According to MACE-MPA-0 (machine-learned potential), Ba2LaZrO6 (C2/m, no. 12) (uniaxially strained by -0.8% along [010]) has a cell volume per atom of 17 Å3/atom.

At the HSE level, ordered In0.4Ga0.6Sb (I-4m2, no. 119) shows a cell volume per atom of 31 Å3/atom.

At the PET-OMat-S (machine-learned potential) level, TaNiCu2 (P4/mmm) shows a B0 of 172 GPa.

At the PBEsol0 level, MgCd2Se2Te (Cmc21, no. 36) (same cell size and shape as MgZn2Se2Te) shows a theoretical min. direct gap of 2.338 eV.

According to GGA-PBEsol, Zr3CoNi2Al3 (P-62m, no. 189) has a wavenumber of the lowest-lying optical phonon at the Brillouin zone centre (negative if imaginary) of 136.8 cm⁻¹.

According to r²SCAN, Cu4AlGaS6 (Cm) has a formation energy of -0.7 eV/atom.

According to r2SCAN+D4, InGaMgO4 (Imma, no. 74) has a wavenumber of the lowest-lying optical phonon at the Brillouin zone centre (negative if imaginary) of 97.61 cm⁻¹, an average electronic part of the relative permittivity of 3.572 and an isotropically averaged refractive index n(λ → ∞) of 1.890.

At the GGA-PBEsol level, ScRhS (F-43m) (remark: without LO-TO splitting) shows a highest-frequency Γ mode without LO–TO splitting of 255 cm⁻¹.

At the M06-SX level, FrNa2AsSe4 (I-42m, no. 121) shows a theoretical band-gap energy of 2.6 eV.

According to GGA-PBEsol, BeCu2SnSe3S (P1, no. 1) (remark: doubtful: the gap is so narrow that the bands may be inverted) has a conduction-band effective mass of 0.06 m_0.

According to HSE, BaAuGe (P-6m2, no. 187) (remark: without LO-TO splitting) has a highest-frequency Γ mode without LO–TO splitting of 169 cm⁻¹.

At the r²SCAN level, LaTaSi (P4/nmm, no. 129) shows a crystal density of 8.333 g/cm³, a mean NN distance of 2.826 angstrom, a cell parameter a of 4.051 angstrom, a unit-cell parameter c of 8.448 angstrom and a mean bond length between the Ta site and its 8 nearest neighbours of 2.779 angstrom.

According to AK13, Lu2BiPO6 (R3m, no. 160) (remark: doubtful) has a conduction-band effective mass of 1.88 m_0.

According to r²SCAN, Nb6VPt (Pm-3) has a formation energy of -0.2 eV/atom.

According to vdW-DF3-opt2, V6Pd2CuAu (Amm2, no. 38) (uniaxially strained by -3% along [001]) has a cell volume per atom of 14 Å3/atom.

According to PET-OMAD-S+D3(BJ) (machine-learned potential), ordered In0.25Al0.5Ga0.25Sb (I-4, no. 82) has a longitudinal acoustic velocity (polycrystalline average) of 4.126 km/s, a transverse acoustic velocity vT in polycrystalline form of 2.251 km/s and a Debye temperature ΘD from the average sound velocity of 242.7 K.